Calculated properties

According to r²SCAN+rVV10//rev-vdW-DF2, the TiSi2(111) surface reaction TiF4* → TiF3* + F* (C54 structure, Si-terminated slab, 17.6 at./nm² of preadsorbed H) (lateral cell area: 1.36 nm²) (remark: the same calculation in rev-vdW-DF2 missed its lab check on clean surfaces' barriers; the layer has a lower arrangement that the search missed; the surface itself rearranges; the layer rearranges into a higher form than its reference, and a lower one may exist; the search may have missed a lower arrangement of the layer; may include a further rebuilding of the surface) has a TS energy vs. gas-phase reactant of 0.57 eV and a TS energy shift, covered minus clean surface, gas-referenced of 0.69 eV.

At the optB88-vdW//rev-vdW-DF2 level, SiHCl3* ⟶ SiCl3* + H* on a 10.1 nm⁻² F-precovered, Si-terminated RhSi(011) surface (MnP type, b < a < c) (lateral cell area: 1.58 nm²) (remark: the same calculation in rev-vdW-DF2 missed its lab check on clean surfaces' barriers; the layer has a lower arrangement that the search missed; the surface itself rearranges; counts from the reactant's rearranged layer; the top may be too high, as its layer is in a higher form than the reactant's; may include a further rebuilding of the surface; any barrier to entering the layer is left out) shows a TS energy vs. gas-phase reactant of 0.19 eV.

According to RPBE//rev-vdW-DF2, the reaction RuCp2* → Ru(cyclo[CCHCHCHCH])(Cp)* + H* on Ru(10-15) precovered with 8.9 O per nm² (1.69 nm² cell) (remark: the layer has a lower arrangement that the search missed; the layer rearranges into a higher form than its reference, and a lower one may exist; the search may have missed a lower arrangement of the layer) has a TS energy vs. gas-phase reactant of 2.05 eV.

At the rev-vdW-DF2 level, the dissociation of SiHCl3* into SiCl3* and H* on the Si-terminated (112) surface of tetragonal WSi2 precovered with 14.5 Si/nm² (lateral cell area: 1.24 nm²) (remark: this method missed its lab check on clean surfaces' barriers; the search may have missed a lower arrangement of the layer) shows a TS energy vs. gas-phase reactant of 0.04 eV and a TS energy shift, covered minus clean surface, gas-referenced of -0.02 eV.

According to r²SCAN+rVV10//rev-vdW-DF2, the reaction Ni(CH2CHCH2)(Cp)* → Ni(CH2CHCH2)* + (Cp)* on Ni-terminated δ-Ni2Si(100) (axes b < a < c) precovered with 13.4 Si per nm² (1.05 nm² cell) (remark: the same calculation in rev-vdW-DF2 missed its lab check on clean surfaces' barriers; DFT didn't follow the whole path) has a TS energy vs. gas-phase reactant of -2.06 eV.

At the rev-vdW-DF2 level, the reaction MoHCp(CO)3* → MoHCp(CO)2* + CO* on Mo(110) precovered with 9.1 CO per nm² (lateral cell area: 1.75 nm²) (remark: this method missed its lab check on clean surfaces' barriers; the saddle has no imaginary mode on a rigid slab; any barrier to entering the layer is left out) shows a TS energy vs. gas-phase reactant of -4.03 eV.

According to r²SCAN+rVV10//rev-vdW-DF2, the dissociation step *Al(CH3)3 → *Al(CH3)2 + *CH3 on F/Rh(111) with 9.9 F atoms per nm² already on the surface (lateral cell area: 1.01 nm²) (remark: the same calculation in rev-vdW-DF2 missed its lab check on clean surfaces' barriers; only an estimate, as no saddle converged; the slab's lower magnetic state isn't used; a reactant or product has no intact minimum) has a TS energy vs. gas-phase reactant of -4.43 eV and a TS energy shift, covered minus clean surface, gas-referenced of -1.79 eV.

According to optB88-vdW//rev-vdW-DF2, MoBr4* dissociation into MoBr3* and Br* on the Si-terminated (112) surface of tetragonal MoSi2 with 8.1 preadsorbed Cl atoms per nm² (lateral cell area: 1.24 nm²) (remark: the same calculation in rev-vdW-DF2 missed its lab check on clean surfaces' barriers; the layer has a lower arrangement that the search missed; the saddle has no imaginary mode on a rigid slab; the surface itself rearranges; the layer rearranges into a higher form than its reference, and a lower one may exist; may include a further rebuilding of the surface) has a TS energy vs. gas-phase reactant of 0.85 eV.

At the r²SCAN+rVV10//rev-vdW-DF2 level, RuH2(PF3)4(a) → RuH2(PF3)3(a) + PF3(a), RuAl(110), Al/Ru termination (remark: the same calculation in rev-vdW-DF2 missed its lab check; only an estimate, as no saddle converged; the slab's lower magnetic state isn't used) shows a TS energy vs. gas-phase reactant of -1.19 eV.

At the RPBE//rev-vdW-DF2 level, the SiBr3CH3* → SiBr2CH3* + Br* step on ZrSi2(021) with Si termination and axes c < a < b (remark: the saddle is mainly another motion than the bond's breaking) shows a TS energy vs. gas-phase reactant of 0.85 eV.

At the RPBE//rev-vdW-DF2 level, Si3H8* → SiH3SiHSiH3* + H* on Ni-precovered, Si-terminated NiSi2(111) (15.6 Ni/nm²) (lateral cell area: 1.15 nm²) (remark: the barrier may be far too high, as the path may not begin at the reactant's lowest pose) shows a TS energy vs. gas-phase reactant of -1.34 eV.

At the rev-vdW-DF2 level, the reaction CoCp(CO)2* → Co(CO)2* + (Cp)* on Si-terminated CoSi2(111) precovered with 2.0 (Cp) per nm² (lateral cell area: 1.49 nm²) (remark: this method missed its lab check on clean surfaces' barriers; the layer rearranges into a higher form than its reference, and a lower one may exist; the search may have missed a lower arrangement of the layer; any barrier to entering the layer is left out; DFT didn't follow the whole path) shows a TS energy vs. gas-phase reactant of 0.09 eV.

At the rev-vdW-DF2 level, the reaction SiHF3* → SiHF2* + F* on Ir(100) (remark: this method missed its lab check; the path may rise further; it probably has a faster way to split; only an estimate, as no saddle converged; a reactant or product has no intact minimum; further bonds break past the saddle) shows a TS energy vs. gas-phase reactant of 0.09 eV.

At the r²SCAN+rVV10//rev-vdW-DF2 level, the reaction Cu(iPr-amd)* → Cu(CH3CH(CH2)NC(CH3)NCH(CH3)CH3)* + H* on Al-terminated θ-CuAl2(001) precovered with 16.4 H per nm² (1.83 nm² cell, iPr-amd: N,N'-diisopropylacetamidinate) (remark: the same calculation in rev-vdW-DF2 missed its lab check on clean surfaces' barriers; the surface itself rearranges; the layer rearranges into a higher form than its reference, and a lower one may exist; may include a further rebuilding of the surface; any barrier to entering the layer is left out) shows a TS energy vs. gas-phase reactant of -2.56 eV.

At the optB88-vdW//rev-vdW-DF2 level, the reaction Ni(tmeda)Cl2* → NiCl2* + tmeda* on Al/Ni-terminated NiAl(110) precovered with 21.9 Ni per nm² (1.64 nm² cell, tmeda: tetramethylethylenediamine) (remark: the same calculation in rev-vdW-DF2 missed its lab check on clean surfaces' barriers; the path may rise further; only an estimate, as no saddle converged) shows a TS energy vs. gas-phase reactant of -2.71 eV.

According to optB88-vdW//rev-vdW-DF2, the reaction SiH3CH3* → CH3* + SiH3* on Si-terminated Mo3Si(110) precovered with 7.4 CH3 per nm² (lateral cell area: 1.35 nm²) (remark: the same calculation in rev-vdW-DF2 missed its lab check on clean surfaces' barriers; the layer has a lower arrangement that the search missed; the layer rearranges into a higher form than its reference, and a lower one may exist) has a TS energy vs. gas-phase reactant of 0.75 eV and a TS energy shift, covered minus clean surface, gas-referenced of 1.08 eV.

At the r²SCAN+rVV10//rev-vdW-DF2 level, SiHCl3* dissociation to SiCl3* and H* on the Co/Si-terminated CoSi(100) surface at a preadsorbed CO coverage of 3.4 nm⁻² (lateral cell area: 1.17 nm²) (remark: the same calculation in rev-vdW-DF2 missed its lab check on clean surfaces' barriers; an earlier saddle may be higher; the slab's lower magnetic state isn't used) shows a TS energy vs. gas-phase reactant of -1.15 eV.

According to optB88-vdW//rev-vdW-DF2, the reaction RhCl(CO)2* → RhCl(CO)* + CO* on Al/Rh-terminated RhAl(110) precovered with 5.9 Cl per nm² (1.01 nm² cell) (remark: the same calculation in rev-vdW-DF2 missed its lab check on clean surfaces' barriers) has a TS energy vs. gas-phase reactant of -1.48 eV and a TS energy shift, covered minus clean surface, gas-referenced of 1.63 eV.

According to optB88-vdW//rev-vdW-DF2, the reaction Ni(CH2CHCH2)(Cp)* → Ni(Cp)* + CH2CHCH2* on Ni/Si-terminated NiSi(111) precovered with 2.6 H per nm² (lateral cell area: 1.16 nm²) (remark: the same calculation in rev-vdW-DF2 missed its lab check on clean surfaces' barriers; the barrier may be too high, as the path starts above the reactants' lowest state; the layer rearranges into a higher form than its reference, and a lower one may exist) has a TS energy vs. gas-phase reactant of -0.43 eV and a TS energy shift, covered minus clean surface, gas-referenced of 1.13 eV.

According to rev-vdW-DF2, the fragmentation of surface-bound Al(CH3)2Cl into Al(CH3)Cl and CH3 adsorbates on Al-terminated Al3Ti(110) after preadsorption of 8.6 × 10¹⁴ Br atoms/cm² (lateral cell area: 1.4 nm²) (remark: this method missed its lab check on clean surfaces' barriers; the layer has a lower arrangement that the search missed; counts from the reactant's rearranged layer; the top may be too high, as its layer is in a higher form than the reactant's; may include a further rebuilding of the surface; a lower path, on which other bonds change too, may exist; only an estimate, as no saddle converged) has a TS energy vs. gas-phase reactant of 4.00 eV.

According to RPBE//rev-vdW-DF2, SiI2* → SiI* + I* on Si-terminated NbSi2(10-12) with 15.6 Si/nm² preadsorbed (lateral cell area: 1.53 nm²) (remark: the layer has a lower arrangement that the search missed; the surface itself rearranges; the layer is metastable) has a TS energy vs. gas-phase reactant of -1.34 eV.

At the optB88-vdW//rev-vdW-DF2 level, SiHCl3* → SiCl3* + H* on I-precovered, Si-terminated TaSi2(10-12) (6.5 I/nm²) (lateral cell area: 1.53 nm²) (remark: the same calculation in rev-vdW-DF2 missed its lab check on clean surfaces' barriers; the barrier may be too high, as the path starts above the reactants' lowest state; the surface itself rearranges; the layer rearranges into a higher form than its reference, and a lower one may exist; the search may have missed a lower arrangement of the layer) shows a TS energy vs. gas-phase reactant of 2.69 eV.

According to rev-vdW-DF2, the reaction SiHCl3* → SiCl3* + H* on Ru/Si-terminated CsCl-type RuSi(110) precovered with 2.1 tmm per nm² (0.97 nm² cell, tmm: trimethylenemethane) (remark: this method missed its lab check on clean surfaces' barriers; a lower path may have been missed; any barrier to entering the layer is left out) has a TS energy vs. gas-phase reactant of -0.37 eV.